a-In-Zn-O (cation ratio In:Zn = 1:1), In atom (neighbours O at 2.13, 2.16, 2.27 and 2.28 Å; H at 1.79 Å; nearest metal Zn at 3.11 Å; 1.79 Å from the defect) at an O vacancy holding one H (charge +1; as H on metal; the missing O was bonded to 2 In and 1 Zn; nearest metals In at 2.0 Å, Zn at 2.1 Å, In at 2.2 Å, In at 3.1 Å and Zn at 3.7 Å) by HSE06 ΔSCF on r2SCAN geometries (remark: not checked against measurements; a learned potential made the glass; without the cell's charged background, about 0.2 eV higher per unit of positive charge) => core-level In 3d binding-energy shift (relative to its element's mean in the defect-free film) 0.65 eV
amorphous indium gallium zinc oxide with an atomic ratio of In:Ga:Zn = 3:1:1, In atom (neighbours O at 2.10, 2.12, 2.13, 2.20 and 2.23 Å; nearest metal Zn at 2.87 Å; 2.47 Å from the defect) at interstitial H (charge +1; as a hydroxyl; nearest metals In at 2.5 Å, Zn at 2.6 Å, In at 2.8 Å, In at 2.8 Å and Zn at 2.8 Å) by r2SCAN ΔSCF (remark: not checked against measurements; a learned potential made the glass; includes a lasting rearrangement of the glass; without the cell's charged background, about 0.2 eV higher per unit of positive charge) => core-level In 3d binding-energy shift (relative to its element's mean in the defect-free film) 0.28 eV